Sn3Ge5 (P3m1), +1% biaxial strain in the (0001) plane by PBEsol -> perpendicular strain ε_⊥ along the (0001) normal -0.445 %
Li2Ni3NbO8 (P63mc), -4.5% biaxial strain in the (0001) plane by PBE -> perpendicular strain ε_⊥ along the (0001) normal 3.962 %
ZrReS3Te (P3m1), -1.2% biaxial strain parallel to (0001) by PBE+D3(BJ) -> perpendicular strain ε_⊥ along the (0001) normal 0.424 %
SnSiGe2 (P63mc), -1.6% biaxial strain parallel to (0001) by PBEsol -> perpendicular strain ε_⊥ along the (0001) normal 0.689 %
TiSeTe (P-6m2), +3% biaxial strain parallel to (0001) by rev-vdW-DF2 -> perpendicular strain ε_⊥ along the (0001) normal -2.290 %
Si5C3Ge2 (R3m), +3% biaxial strain in the (0001) plane by PBE -> perpendicular strain ε_⊥ along the (0001) normal -2.158 %
NaNbS2 (P63/mmc), -0.75% biaxial strain parallel to (0001) by PBE -> perpendicular strain ε_⊥ along the (0001) normal 0.448 %
MgZnO2 (P3m1), +1.6% biaxial strain parallel to (0001) by PBE -> perpendicular strain ε_⊥ along the (0001) normal -1.741 %
LuF3 (P-3m1), -1.2% biaxial strain parallel to (0001) by PBE -> perpendicular strain ε_⊥ along the (0001) normal 0.206 %
CuAlC2O6 (R-3), -1.5% biaxial strain parallel to (0001) by PBEsol -> perpendicular strain ε_⊥ along the (0001) normal 1.530 %
Cd2SeTe (R3m), +3% biaxial strain parallel to (0001) by PBEsol -> perpendicular strain ε_⊥ along the (0001) normal -2.532 %
Ga4SeS3 (P3m1), +1.5% biaxial strain in the (0001) plane by PBE+D3(BJ) -> perpendicular strain ε_⊥ along the (0001) normal -0.748 %
Cr3MnSi4 (R3), -1.6% biaxial strain in the (0001) plane by LDA -> perpendicular strain ε_⊥ along the (0001) normal 1.134 %
β-InSe (P63/mmc), +0.8% biaxial strain parallel to (0001) by PBE+D3(BJ) -> perpendicular strain ε_⊥ along the (0001) normal -0.543 %
paraelectric LiNbO3, +1.5% biaxial strain parallel to (0001) by PBEsol -> perpendicular strain ε_⊥ along the (0001) normal -1.069 %
Co2NiSi6 (P-3m1), -0.5% biaxial strain parallel to (0001) by PBEsol -> perpendicular strain ε_⊥ along the (0001) normal 0.344 %